Calculated properties

We ran rev-vdW-DF2 on CH3CH(CH3)NCHCHNC(CH)CH3 adsorbed on CoAl(110) exposing both Al and Co atoms and found that its net Bader charge of the adsorbate is -1.96 e, its work-function difference between the surface with and without the adsorbate, one adsorbate per 1.6 nm² is -0.74 eV and its highest unscaled harmonic adsorbate frequency ω_max is 3032 1/cm.
We ran r2SCAN+rVV10 on MeCHO adsorbed on TiN(111), with a full layer of O in the places of the next N, and H on one O in three (undissociated, 1.08 molecules/nm²) (remark: an idealized termination) and found that its net Bader charge of the adsorbate is 0.01 e and its ΔΦ_ads is -0.16 eV.
We ran rev-vdW-DF2 on SiN(CH3)2/Mo(111) and found that its net Bader charge of the adsorbate is -0.51 e, its work-function difference between the surface with and without the adsorbate, one adsorbate per 1.2 nm² is -0.42 eV and its highest unscaled harmonic adsorbate frequency ω_max is 2981 1/cm.
When Si2H6 on acac-precovered Rh(111) (1.3 acac/nm²) (1.57 nm² cell, acac: acetylacetonate) is calculated with rev-vdW-DF2 (remark: an adsorbed state may be short-lived; only a state on top of the layer, and a chemisorbed one may have been missed; it may split as it lands), the net Bader charge of the adsorbate is 0.01 e, the work-function difference between the surface with and without the adsorbate is 0.04 eV and the highest unscaled harmonic adsorbate frequency ω_max is 2169 1/cm.